orthorhombic EuPdTl2 (Cmcm)
functional: r2SCAN+U
Curie temperature: 17 K
mean field temperature: 23 K
Curie Weiss temperature: 23 K
magnon bandwidth: 3.6 meV

rhombohedral Ag2Br6Ru (R-3)
functional: HSE06 hybrid DFT
calculated band gap: 0.54 eV

orthorhombic BaF5Ga (P212121), F-site S, 4a position with (x, y, z) = (0.02, 0.86, 0.0)
functional: r2SCAN with HSE06 band edges
remark: further charges may be stable
zero phonon line (electron capture at charge 0): 4.28 eV
relaxation energy (electron capture at charge 0): 1.50 eV
mean phonon energy (electron capture at charge 0): 44 meV
lower bound on the Huang Rhys factor (electron capture at charge 0): 33.7
classical barrier to nonradiative capture (electron capture at charge 0): 1.30 eV
emission peak if radiative (electron capture at charge 0): 2.79 eV

Sr3BiN(110)/InSb(110) interface
functional: r2SCAN+rVV10 with HSE06 band edges
remark: this method missed its lab check
valence offset (film less substrate): 0.13 eV

monoclinic IrLa2Zn2 (C2/m)
functional: r2SCAN meta-GGA
field gradient Vzz (Ir): -37.7 ×10²¹ V/m²
field gradient's asymmetry (Ir): 0.47
quadrupole coupling size (Ir): 745 MHz
highest NQR line (Ir): 386 MHz

orthorhombic Al3Hf2NiPt2Zr (Amm2)
functional: r2SCAN meta-GGA
field gradient Vzz (Pt): 33.8 ×10²¹ V/m²
field gradient's asymmetry (Pt): 0.04

cubic F12KMg3Rb4 (Im-3m)
functional: r2SCAN meta-GGA
spin wave stiffness: 369 meV Å²
exchange stiffness: 0.48 pJ/m

Ni0.75Co0.25TiO3 (R-3), random alloy
functional: r2SCAN+U
mixing energy: 0.9 meV/atom
interaction parameter: 0.023 eV per shared site
net spin moment: 0.00 μB/atom

hexagonal AuLaSb (P63/mmc)
functional: r2SCAN + SOC
remark: The undoped crystal's own electrons and holes change the coefficient by 10 μV/K or more up to 10²⁰ per cm³ at 300 K, up to 10²⁰ at 600 K and up to 10²⁰ at 900 K, and the second set's often at heavier doping and lower temperature too. Those values, of which some even have their sign reversed, hang on the overlap, and on giving electrons and holes the same relaxation time. r2SCAN can close a real gap
undoped Seebeck coefficient (300 K): 36 μV/K
undoped Seebeck coefficient (600 K): 13 μV/K
undoped Seebeck coefficient (900 K): -2 μV/K

gamma-Ca2GeO4, Ge-site Sb
functional: DD-RSH-CAM
emission width at 300 K (hole capture at charge 0): 0.87 eV

orthorhombic CuSeSrTe2Y (Cmcm)
functional: GW (G0W0 from r2SCAN)
calculated band gap: 1.68 eV

Ca2VO4Cl (Pbcm), Pm on Ca's site, site 4c at 0.12 0.25 0
functional: r2SCAN with HSE06 band edges
remark: further charges may be stable; 4f levels left out
transition level below conduction band (+1/0): 0.94 eV

hexagonal GeMn (P63/mmc)
functional: r2SCAN + SOC
magnetic anisotropy constant: -0.069 MJ/m³
magnetic anisotropy energy: -0.014 meV per magnetic atom

B4C(010) grown on As2Te3(100)
functional: r2SCAN+rVV10
work of separation: 1.04 J/m²
interface dipole: 0.47 eV

hexagonal CuGeS7Y3 (P63), negative charge carriers (e⁻)
functional: HSE06 + SOC
highest power factor over relaxation time (with a coefficient of at least 100 microvolt per K, 300 K): 18 ×10¹⁰ W/(m K² s)

hexagonal O12Se2TlV3 (P63)
functional: r2SCAN+rVV10
rms displacement along one axis at 0 K (Tl): 0.053 Å
rms displacement along one axis at 0 K (V): 0.040 Å
rms displacement along one axis at 0 K (Se): 0.039 Å
rms displacement along one axis at 0 K (O): 0.060 Å

trigonal FeIrO6Y (P-31c)
functional: r2SCAN+U
quadrupole coupling size (Ir): 37.7 MHz
highest NQR line (Ir): 18.9 MHz

tetragonal FNa5Nd4O16Si4 (I-4), T = 300 K
functional: r2SCAN meta-GGA
heat capacity weighted anharmonic linewidth percent of frequency: 5.9

tetragonal FeRh4Sc3 (P4/mmm)
functional: r2SCAN + SOC
magnetic anisotropy constant: -0.69 MJ/m³
magnetic anisotropy energy: -0.54 meV per magnetic atom

NiPd4Zn3 (P4/mmm)
functional: r2SCAN + SOC
orbital moments (spins along c, Pd): 0.000 μB
orbital moments (spins along a, Pd): 0.002 μB

tetragonal GeIrSr (P4/nmm)
functional: r2SCAN+rVV10
states at Fermi level: 0.40 per eV per atom
unenhanced Sommerfeld coefficient: 2.82 mJ/(mol K²)

Cu2CdSiS4 (Pmn21)
functional: GW (G0W0 from r2SCAN)
calculated band gap: 2.35 eV
experimental value: band gap = 2.45 eV (orthorhombic)

monoclinic NSSn (P21/c)
functional: HSE06 + SOC
undoped Seebeck coefficient (900 K): -21 μV/K

monoclinic BaCr2O8Y (C2)
functional: r2SCAN+U
volume: 17.2 Å³/atom

tetragonal CdGeN2 (I-42d)
functional: r2SCAN meta-GGA
remark: signs depend on the cell's orientation
Pockels coefficient (r63): -0.04 pm/V

tetragonal GaNi2Pt (P4/mmm)
functional: r2SCAN meta-GGA
field gradient Vzz (Pt): -19.0 ×10²¹ V/m²
field gradient's asymmetry (Pt): 0.00

TlGdMo2O8 (P-3m1)
functional: r2SCAN + SOC
magnetic anisotropy constant: -0.080 MJ/m³
magnetic anisotropy energy: -0.12 meV per magnetic atom

Ti0.8Pr0.2O1.9 deposited on GaN
functional: r2SCAN meta-GGA
remark: a learned potential made the glass
insulator density: 4.061 g/cm³
insulator's optical permittivity: 4.499

monoclinic CCs3O8V (Cm), T = 300 K
functional: r2SCAN meta-GGA
lattice thermal conductivity in 100 nm grains: 0.49 W/(m K)
heat capacity weighted anharmonic linewidth percent of frequency: 5.3

orthorhombic GaLa3O6 (Cmc21), Ga self-interstitial
functional: r2SCAN with HSE06 band edges
transition level above valence band (+1/0): 4.00 eV
transition level below conduction band (+1/0): 1.48 eV
transition level above valence band (0/-1): 4.01 eV
transition level below conduction band (0/-1): 1.47 eV

K2TlBr3 (Immm)
functional: r2SCAN+rVV10
rms displacement along one axis at 298 K (K): 0.173 Å
rms displacement along one axis at 298 K (Tl): 0.180 Å
rms displacement along one axis at 298 K (Br): 0.176 Å

tetragonal InIr2Ti2 (P4/mbm)
functional: r2SCAN meta-GGA
field gradient Vzz (Ir): 10.6 ×10²¹ V/m²
field gradient's asymmetry (Ir): 0.35